crystal & space group & case & functional & result \\
\hline
ordered AlAs$_{0.25}$Sb$_{0.75}$ & No. 156 & +3% uniaxial deformation along [0001] & GGA-PBEsol & lowest Γ-point phonon frequency excluding acoustic modes (imaginary reported as negative) 41.38 1/cm; lattice thermal conductivity at 300 K, averaged over x, y and z 23.39 W m-1 K-1; lattice contribution to the thermal conductivity normal to the c axis at 300 K 25.09 W m-1 K-1; lattice thermal conductivity κ$_L$ along c at 300 K 20.00 W m-1 K-1; average κ$_L$ at 300 K (isotopically pure) 23.77 W m-1 K-1 \\
Ir$_3$CaB & No. 221 & - & HSE & lowest Γ-point phonon frequency excluding acoustic modes (imaginary reported as negative) 81.03 1/cm \\